First-principles data

1. Ag₃Cr₂O₈ (space group Cmce): r2SCAN formation energy from the elements -1.19 eV atom⁻¹
2. Li₂Cr₅(PO₄)₄ (space group P-1): r2SCAN+U formation energy from the elements -2.33 eV atom⁻¹